First-principles data

Q: What does DD-r2SCANH give for Zn4SSeTe2 (space group Cm) (under uniaxial strain of -3% in the [010] direction)?
A: The calculated band-gap energy is 1.5 eV.

Task: estimate the DD-r2SCANH result for La2O2BrI (space group P4mm).
Answer: calculated band-gap energy 5.5 eV

Q: What does HSE06 give for Ag4SnSb (space group P4/mmm) (ε_biax = +0.5% in the (110) plane)?
A: The calculated band-gap energy is 0.0 eV.

Task: estimate the MS0 result for AgCu2AsTe4 (space group I-42m) (ε_biax = -0.8% in the (001) plane).
Answer: calculated band-gap energy 0.0 eV

Q: What does LDA give for Sn3S2Se4 (space group P-3m1)?
A: The calculated band-gap energy is 0.5 eV.

Task: estimate the HSE06 result for K2NaIrH6 (space group Fm-3m) (ε_biax = +1.6% in the (110) plane, all other strains zero).
Answer: calculated band-gap energy 3.8 eV

Q: What does LDA give for TaN2F4 (space group P-1)?
A: The calculated band-gap energy is 0.0 eV.

Q: What does HSE06 give for ramsdellite TiO2?
A: The calculated band-gap energy is 4.1 eV.
As measured, TiO2 (phase not stated) has a band gap of 3.2 eV.

Task: estimate the PBEsol result for InZr6Al (space group P4/mmm).
Answer: calculated band-gap energy 0.0 eV

Task: estimate the LDA result for Na5CuSb2 (space group R-3m).
Answer: calculated band-gap energy 0.4 eV

Q: What does GW (G₀W₀@r2SCAN) give for InAl4P5 (space group I-4)?
A: The calculated band-gap energy is 2.5 eV.

Task: estimate the HSE06 result for Ga2AlB2N5 (space group Imm2) (under 4 GPa pressure).
Answer: calculated band-gap energy 4.2 eV